Simulation summary

Task: estimate the r2SCAN+U result for VAlO₄ (I4̄).
Answer: volume per atom 20.2 Å³/atom

Q: What does HSEsol give for Mg₂BaP₂ (I4/mmm)?
A: The volume per atom is 23.3 Å³/atom.

Task: estimate the r2SCAN+rVV10 result for ReH3CO3 (Pmn21).
Answer: volume per atom 12.0 Å³/atom

Task: estimate the HSEsol result for BiSr₃O₃Br₃ (R3m).
Answer: volume per atom 24.0 Å³/atom

Q: What does r2SCAN+U+rVV10 give for Fe₈K₃F₂₄ (C2)?
A: The volume per atom is 15.7 Å³/atom.

Task: estimate the r²SCAN result for Cr₃GeC (Cmcm) (no spin).
Answer: volume per atom 11.0 Å³/atom

Task: estimate the r²SCAN result for RbKCu2F6 (P4/m).
Answer: volume per atom 13.7 Å³/atom

Task: estimate the r²SCAN result for SnMnO₄ (I4₁md).
Answer: volume per atom 10.7 Å³/atom

Task: estimate the r²SCAN result for Sr2MnReO6 (P21/c).
Answer: volume per atom 12.6 Å³/atom

Task: estimate the r2SCAN+rVV10 result for Mn₅BaSb₄ (I4̄m2).
Answer: volume per atom 26.4 Å³/atom

Q: What does r²SCAN give for Ti3Cr4As7 (R-3m)?
A: The volume per atom is 17.2 Å³/atom.

Q: What does r²SCAN give for Na2CuMgF6 (P21/c)?
A: The volume per atom is 11.3 Å³/atom.